{"compound": "anatase TiO2 supercell of 8 formula units with 2 Ti replaced by Nd and 1 O vacancy", "system": "most favorable arrangement found, P1 symmetry, no external stress, a ≤ b in the ideal anatase frame", "method": "DFT (LDA)", "remark": "the same calculation in r2SCAN+rVV10 missed its lab check; the anatase cell is probably only metastable; the anatase cell is partly reconstructed", "soft-mode frequency along a [cm-1]": 223, "soft-mode share of the ionic permittivity along a": 0.11}
{"compound": "a (101) superlattice of rutile TiO2 and GeO2", "system": "1 and 3 cation planes in turn, stress-free, space group P21/c, the ideal rutile cell's axes", "method": "DFT (PBEsol)", "remark": "the same calculation in r2SCAN+rVV10 missed its lab check; undoped rutile TiO2 comes out much too soft", "soft-mode frequency along a [cm-1]": 39, "soft-mode frequency along b [cm-1]": 41, "soft-mode frequency along c [cm-1]": 39, "soft-mode share of the ionic permittivity along a": 0.91, "soft-mode share of the ionic permittivity along b": 0.92, "soft-mode share of the ionic permittivity along c": 0.77}
{"compound": "perovskite BaTiO3 with 3 Nd for Ba and 3 Al for Ti in 8 formula units", "system": "one quasi-random cell, stress-free, space group P1, pseudocubic axes a ≤ b ≤ c", "method": "r2SCAN+rVV10", "remark": "this method missed its lab check; the cell is polar, so this may be a frozen ferroelectric's response", "soft-mode frequency along a [cm-1]": 154, "soft-mode frequency along b [cm-1]": 47, "soft-mode frequency along c [cm-1]": 64, "soft-mode share of the ionic permittivity along a": 0.23, "soft-mode share of the ionic permittivity along b": 0.45, "soft-mode share of the ionic permittivity along c": 0.37}